MgHg3Se4 (space group I-42m) by DFT-PBEsol → VRH shear modulus G 14.07 GPa, Young's modulus E in the Hill approximation 38.58 GPa, elastic stiffness coefficient c11 60.06 GPa, elastic stiffness coefficient c12 44.98 GPa, elastic stiffness coefficient c13 44.75 GPa, elastic stiffness coefficient c33 60.41 GPa
TiAu₂Ga (space group P6₃/mmc, No. 194) by DFT-PBEsol → volume per atom 17.1 Å^3/atom
AgInGa4S4Se4 (space group P-42m) by PET-OMAD-S (machine-learned potential) (remark: without LO-TO splitting) → highest-frequency Γ mode without LO–TO splitting 328 1/cm
CdBeSSe (space group P-4m2) by GW (G0W0 from r²SCAN) → computed E_gap 3.01 eV
Zr2Ir2BiSb (space group P-4m2) by DFT-PBEsol (remark: doubtful) → ε_s 23.9
ScCuGe (space group P6̄2m, No. 189) by WC (remark: doubtful: it includes the strain energy of another functional's geometry) → heat of formation -0.71 eV per atom
Mg₂RuGa₃ (space group R3̄m, No. 166), -3% biaxial strain in the (0001) plane by SevenNet-l3i5 (machine-learned potential) → volume per atom 16.3 Å^3/atom
CdTe (space group R3m, No. 160) by hybrid DFT (HSE06) → computed E_gap 1.55 eV [measured: CdTe (F-43m): band gap = 1.45 eV (bulk)]
W2RuNi (space group P4/mmm) by BEEF-vdW → volume per atom 14.3 Å^3/atom
InZrCu₄ (space group F4̄3m, No. 216) by DFT (r2SCAN) → lowest zone-centre optic mode frequency (negative when imaginary) 104.9 1/cm
Ti2W2Co2CuPt (space group Fmmm) by DFT (LDA) → computed E_gap 0.00 eV
Ta2Pt (space group I4/mcm) by EAM (force field) (remark: without LO-TO splitting) → highest-frequency Γ mode without LO–TO splitting 189 1/cm
Hf2Te2SeS7 (space group P1) by rVV10 → volume per atom 24.6 Å^3/atom
CaLa₂ZrO₆ (space group R3, No. 146), on the lattice of SrLa2ZrO6 by DFT-PBEsol (remark: without LO-TO splitting) → highest-frequency Γ mode without LO–TO splitting 593 1/cm
Pt₅NiSi₃ (space group Amm2, No. 38) by PET-OMat-S (machine-learned potential) → volume per atom 14.3 Å^3/atom
Pd₂Al (space group Cmc2₁, No. 36), on the lattice of Au2Al by hybrid DFT (HSE06) (remark: doubtful: it relaxed to a cell whose proportions differ from the given one's by over 8%; without LO-TO splitting) → highest-frequency Γ mode without LO–TO splitting 267 1/cm
PtRh₂Cd (space group Cmmm, No. 65) by vdW-DF2 → density of electronic states g(E) within roughly 0.2 eV on either side of the Fermi level 1.301 states/eV per atom, average Fermi velocity 3.499 10⁵ m/s
Sc₂S₃ (space group Fddd, No. 70) by DFT-PBEsol → volume per atom 20.5 Å^3/atom
Hf₂TiCoV₄Ge₄ (space group Amm2, No. 38) by PET-OMat-S (machine-learned potential) → volume per atom 15.7 Å^3/atom
Co₂NiAl₃ (space group C2/m, No. 12) by rVV10 → density of electronic states g(E) within roughly 0.2 eV on either side of the Fermi level 0.461 states/eV per atom
Sc₄P₃N (space group Pm3̄m, No. 221) by HISS → VRH shear modulus G 89.24 GPa, Young's modulus E in the Hill approximation 214.4 GPa, maximum zone-centre vibrational frequency of the computational cell 394.2 1/cm, VRH Poisson's ratio 0.202, isotropic aggregate V_P 8.243 km/s, speed of sound (shear waves, polycrystal) 5.040 km/s
MnGa2S4 (space group I-4), +1.5% biaxial strain in the (001) plane by r²SCAN+rVV10 → total magnetic moment per atom 0.71 μB per atom
InB4NAs4 (space group R3m) by DFT-PBEsol → computed lowest direct bandgap 0.225 eV
KLiCdSe₂ (space group P3m1, No. 156) by TM (remark: doubtful: the cell isn't fully relaxed) → average electron effective mass 0.17 m0
InGa2BAs4 (space group R3m), -2.4% biaxial strain in the (0001) plane, other dimensions held by PET-MAD-S 1.6 (machine-learned potential) → elastic strain energy 13.18 meV atom⁻¹, average in-plane normal stress (+ tensile, − compressive) -4.269 GPa
HfPt2Cu (space group P4/mmm) by DFT-PBEsol → volume per atom 15.3 Å^3/atom
HfW₂TiO₈ (space group Cmmm, No. 65) by DFT-PBEsol → lowest zone-centre optic mode frequency (negative when imaginary) -201.9 1/cm
Sc₂Ni₂Ga (space group Immm, No. 71) by DFT-PBEsol → elastic-constant Debye temperature T_D 360.6 K
LaAuMgSb2 (space group P3m1) by hybrid DFT (HSE06) → bulk modulus B_0 53 GPa
CaPdPtGe2 (space group I-4m2) by BLYP → volume per atom 20.8 Å^3/atom
MgZnPb₂Br₈ (space group C2/m, No. 12), -4.5% uniaxial strain along [010] by HSE06+D3(BJ) → lowest zone-centre optic mode frequency (negative when imaginary) 27.61 1/cm
HfPt₂Se₅Te (space group P3m1, No. 156), -2.4% biaxial strain in the (0001) plane, other dimensions held by r²SCAN+D3(BJ) → lowest zone-centre optic mode frequency (negative when imaginary) 22.87 1/cm